Crystal, Symmetry, System, Functional, Remark, Result, experiment
Bi₂Pd, "I4/mmm, tetragonal", "point defect Bi_Pd⁰, 27-atom simulation cell, -1.2% equibiaxial strain parallel to (001)", PBE+D3(BJ), -, "near-Fermi-level density of states (DOS, window half-width ≈ 0.4 eV) 0.433 states/eV per atom", -
VNbO4, P21, "neutral Nb vacancy, 36-atom cell", PBEsol, -, "near-Fermi-level density of states (DOS, window half-width ≈ 0.4 eV) 0.331 states/eV per atom; spin polarization P close to the Fermi level 82.70 %; total spin magnetic moment of the cell 7 Bohr magnetons; largest local spin magnetic moment μ_spin 1.162 Bohr magnetons", -
zinc-blende HgSe, -, "(110) facet, 6.5-Å-thick slab", LDA, -, calculated smallest direct gap 0.605 eV, bulk HgSe (F-43m): band gap = 0.0 eV (zero-gap material)
WSiC₂, "P6₃mc, hexagonal", "point defect Hᵢ⁰, 32-atom host supercell, chemical potentials taken from the elemental phases", PBE, -, formation enthalpy -0.12 eV, -
Na₃Sn, "I4/mmm, tetragonal", "point defect Bi_Sn, substitution level 1/8", PET-OMat-S (machine-learned potential), -, substitution energy E_sub -0.63 eV, -
AlCu, -, "film with its surfaces parallel to the (100) planes, film thickness ~9 Å", r2SCAN, -, electron work function 4.04 eV, -
wurtzite InP, "P6₃mc, hexagonal", "point defect v_P⁰, 36-atom cell, P-rich growth conditions", PBEsol, -, formation enthalpy 2.38 eV, -
WSSe, P-3m1, "sheet, 2 layers", r2SCAN, doubtful, me* 0.33 mₑ, -